Computed values

GGA-PBEsol predicts that LaYPd2 (Amm2) has a ΔH_f of -0.82 eV atom⁻¹.
PBEsol+D3 gives CsK2Cu3As2 (R-3m) a ΔH_f of -0.27 eV atom⁻¹.
DFT-LDA gives Ca3SnTe4 (I-42m) a ΔH_f of -1.01 eV atom⁻¹.
DFT-LDA predicts that Zr2Mo (P-3m1) (remark: doubtful: it includes the strain energy of another functional's geometry) has a ΔH_f of 0.04 eV atom⁻¹.